[r2SCAN meta-GGA] V3W in P4/mmm: mean Bader basin volume (V) = 11.8 Å³, mean Bader basin volume (W) = 20.4 Å³
[HSE06 hybrid DFT] hexagonal LiAl2(OH)6Br in No. 193: theoretical band gap = 5.93 eV